r2SCAN+rVV10 gives C₇H₇ClN₄O [P-1] a nearest-neighbour C–H distance of 1.08 Å, a distance between nearest nitrogen atoms of 1.30 Å, a nearest-neighbour C–O distance of 1.33 Å, a nearest-neighbour C–N distance of 1.34 Å, a distance between nearest carbon atoms of 1.36 Å and a nearest-neighbour C–Cl distance of 1.72 Å.

r2SCAN+rVV10 predicts that RhZr₆Br₁₅ [Im-3m] has a nearest-neighbour Rh–Zr distance of 2.57 Å and a nearest-neighbour Zr–Br distance of 2.69 Å.

r2SCAN+U predicts that Ba₄FePu₃O₁₂ [P-1] has a nearest-neighbour Fe–O distance of 2.06 Å, a nearest-neighbour Pu–O distance of 2.12 Å and a nearest-neighbour Ba–O distance of 2.79 Å.

r2SCAN+rVV10 predicts that C₁₀H₉BrCuNS [P-1] has a nearest-neighbour H–C distance of 1.08 Å, a distance between nearest carbon atoms of 1.33 Å, a nearest-neighbour N–C distance of 1.34 Å, a nearest-neighbour C–S distance of 1.72 Å, a nearest-neighbour Cu–C distance of 1.85 Å and a nearest-neighbour Cu–Br distance of 2.35 Å.

r2SCAN meta-GGA gives LaAg6Zn2 [P4/mmm] a distance between nearest zinc atoms of 2.53 Å, a nearest-neighbour Ag–Zn distance of 2.63 Å, a distance between nearest silver atoms of 2.89 Å and a nearest-neighbour La–Zn distance of 3.28 Å.

r2SCAN meta-GGA predicts that Mg₃IrCu₂In₃ [P-62m] has a nearest-neighbour Mg–Ir distance of 2.64 Å, a nearest-neighbour Mg–Cu distance of 2.79 Å and a nearest-neighbour Ir–In distance of 2.87 Å.

r2SCAN+rVV10 predicts that Ba3Y3MgSe8 [R-3m] has a nearest-neighbour Mg–Se distance of 2.84 Å, a nearest-neighbour Y–Se distance of 2.87 Å and a nearest-neighbour Ba–Se distance of 3.21 Å.

r2SCAN meta-GGA gives Cs2ThMo3O12 [Pnnm] a nearest-neighbour Mo–O distance of 1.71 Å, a nearest-neighbour Th–O distance of 2.32 Å and a nearest-neighbour Cs–O distance of 2.96 Å.

r2SCAN meta-GGA predicts that TiCoNiSi [F-43m] has a nearest-neighbour Co–Si distance of 2.49 Å, a nearest-neighbour Ti–Co distance of 2.49 Å and a nearest-neighbour Ti–Ni distance of 2.49 Å.

r2SCAN meta-GGA predicts that Mg₆Rh₅In [Immm] has a nearest-neighbour Mg–Rh distance of 2.62 Å and a nearest-neighbour Mg–In distance of 2.86 Å.

r2SCAN+rVV10 predicts that Cs₂GaBr₅ [I4mm] has a nearest-neighbour Ga–Br distance of 2.36 Å and a nearest-neighbour Cs–Br distance of 3.72 Å.

r2SCAN+U gives Ba₃La₂Cr₂Ti₃O₁₅ [Cmmm] a nearest-neighbour Ti–O distance of 1.94 Å, a nearest-neighbour Cr–O distance of 1.95 Å, a nearest-neighbour La–O distance of 2.56 Å and a nearest-neighbour Ba–O distance of 2.81 Å.

r2SCAN+rVV10 predicts that Hg7InS6Cl5 [P-1] has a nearest-neighbour Hg–S distance of 2.36 Å, a nearest-neighbour In–Cl distance of 2.51 Å and a nearest-neighbour Hg–Cl distance of 2.81 Å.

r2SCAN meta-GGA predicts that Ti₃VIn₂N₂ [P3m1] has a nearest-neighbour V–N distance of 2.06 Å, a nearest-neighbour Ti–N distance of 2.07 Å, a nearest-neighbour V–In distance of 2.91 Å and a nearest-neighbour Ti–In distance of 2.97 Å.

r2SCAN meta-GGA predicts that CsRb₂MgF₅ [Immm] has a nearest-neighbour Mg–F distance of 2.02 Å, a nearest-neighbour Rb–F distance of 2.77 Å and a nearest-neighbour Cs–F distance of 3.11 Å.

r2SCAN meta-GGA predicts that WCr [Imma] has a nearest-neighbour W–Cr distance of 2.62 Å.

r2SCAN meta-GGA predicts that Ni₁₅CuAl₄ [P4/mmm] has a nearest-neighbour Ni–Cu distance of 2.48 Å, a distance between nearest nickel atoms of 2.48 Å and a nearest-neighbour Ni–Al distance of 2.49 Å.

r2SCAN meta-GGA gives Ca₂NiPt₃Sb₄ [P-4m2] a nearest-neighbour Pt–Sb distance of 2.60 Å, a nearest-neighbour Ni–Sb distance of 2.63 Å and a nearest-neighbour Ca–Ni distance of 3.36 Å.

r2SCAN meta-GGA predicts that Fe₃Al₂Ge [P6₃/mmc] has a distance between nearest iron atoms of 2.36 Å, a nearest-neighbour Fe–Ge distance of 2.39 Å and a nearest-neighbour Fe–Al distance of 2.74 Å.

r2SCAN+rVV10 predicts that RbThTe2Cl [P21/m] has a nearest-neighbour Th–Cl distance of 2.67 Å, a nearest-neighbour Th–Te distance of 3.08 Å and a nearest-neighbour Rb–Cl distance of 3.23 Å.

r2SCAN meta-GGA predicts that Sr₂RhZrO₆ [Fm-3m] has a nearest-neighbour Rh–O distance of 1.97 Å, a nearest-neighbour Zr–O distance of 2.05 Å and a nearest-neighbour Sr–O distance of 2.84 Å.

r2SCAN meta-GGA gives HfRh₂Ir [P4/mmm] a nearest-neighbour Hf–Ir distance of 2.77 Å and a distance between nearest rhodium atoms of 2.77 Å.

r2SCAN+rVV10 predicts that YIn₂AlS₆ [C2/c] has a nearest-neighbour Al–S distance of 2.25 Å, a nearest-neighbour In–S distance of 2.47 Å and a nearest-neighbour Y–S distance of 2.72 Å.

r2SCAN+rVV10 predicts that Pt(HF₂)F₄ [C2/m] has a nearest-neighbour H–F distance of 1.15 Å and a nearest-neighbour Pt–F distance of 1.87 Å.

r2SCAN+U gives ZnV₂O₄ [P1] a nearest-neighbour V–O distance of 1.90 Å and a nearest-neighbour Zn–O distance of 1.94 Å.

r2SCAN meta-GGA gives K6Ti2O7 [P21/c] a nearest-neighbour Ti–O distance of 1.80 Å and a nearest-neighbour K–O distance of 2.64 Å.

r2SCAN+rVV10 predicts that Pb₂HgO₂IBr [Cm] has a nearest-neighbour Hg–O distance of 2.05 Å, a nearest-neighbour Pb–O distance of 2.34 Å, a nearest-neighbour Hg–Br distance of 3.15 Å and a nearest-neighbour Hg–I distance of 3.31 Å.

r2SCAN meta-GGA gives Pt₆In₂BP [I4mm] a nearest-neighbour Pt–B distance of 2.03 Å, a nearest-neighbour Pt–P distance of 2.24 Å and a nearest-neighbour Pt–In distance of 2.75 Å.

r2SCAN+rVV10 gives La₆Sb₂Te₃Se [C2/m] a nearest-neighbour La–Se distance of 3.07 Å, a nearest-neighbour La–Sb distance of 3.18 Å and a nearest-neighbour La–Te distance of 3.25 Å.

r2SCAN+rVV10 predicts that C₉H₁₀N₄O₂ [P-1] has a nearest-neighbour H–N distance of 1.02 Å, a nearest-neighbour C–H distance of 1.08 Å, a nearest-neighbour C–N distance of 1.16 Å, a nearest-neighbour O–N distance of 1.23 Å and a distance between nearest carbon atoms of 1.38 Å.

r2SCAN meta-GGA predicts that Mg₈In₂Ga [Immm] has a nearest-neighbour Mg–Ga distance of 2.70 Å, a nearest-neighbour Mg–In distance of 3.00 Å and a distance between nearest magnesium atoms of 3.07 Å.

r2SCAN meta-GGA gives CeZnGe [P63/mmc] a nearest-neighbour Zn–Ge distance of 2.52 Å, a nearest-neighbour Ce–Zn distance of 3.05 Å and a nearest-neighbour Ce–Ge distance of 3.16 Å.